Calculated properties

Calculations on N2O adsorbed on bare Pt(111) (coverage 0.94 per nm², intact) with rev-vdW-DF2 (remark: the same calculation in r2SCAN+rVV10 missed its lab check; at best metastable, as a reacted form is lower in r2SCAN+rVV10) yield an adsorption energy (negative if bound) of -0.19 eV. Calculations on ZrCp(NMe2)3 adsorbed on bare Ir(111) (coverage 0.98 per nm², intact) with rev-vdW-DF2 (remark: the same calculation in r2SCAN+rVV10 missed its lab check; at best metastable, as a reacted form is lower in r2SCAN+rVV10) yield an adsorption energy (negative if bound) of -2.78 eV. With r²SCAN+rVV10//rev-vdW-DF2, we obtain for SiCl3N(CH3)2 adsorbed on Co/Si-terminated CoSi(100) (remark: the same calculation in rev-vdW-DF2 missed its lab check; an adsorbed state has a lower form, perhaps behind a barrier; the slab's lower magnetic state isn't used) an adsorption energy E_ads (negative = bound) of -1.17 eV and an E_f vs. CH4(g), NH3(g), SiH4(g), HCl(g) and H2(g) of -2.17 eV. With ωB97M-V//r²SCAN+rVV10, we obtain for BuNH2 adsorbed on diamond(100)-(2×1), with one H on each dimer atom (coverage 0.99 per nm², intact) (remark: not checked against measurements) an adsorption energy (negative if bound) of -0.51 eV.